First-principles data

Formula & Space group & System & Method & Remark & ΔE$_{sub}$ [eV] \\
\hline
Y$_{3}$GaO & Cmcm & substitutional Cd impurity at the Ga site, 1 in 6 & r2SCAN-L & doubtful: it includes the strain energy of another functional's geometry & 0.9 \\